DFT results

LAK on r2SCAN geometries gives an O atom (bonded to 1 Ga and 3 Zn; 3.48 Å from the defect) at interstitial H (charge -1; as H on metal; nearest metals Zn at 1.6 Å, Zn at 2.0 Å, Zn at 3.2 Å, Ga at 3.2 Å and Zn at 3.5 Å) in amorphous Ga-Zn-O with Ga:Zn = 1:1 (remark: such values missed their lab check; a learned potential made the glass; usually not the lowest form at this charge) a ¹⁷O quadrupole coupling constant (C_Q) of -2.26 MHz.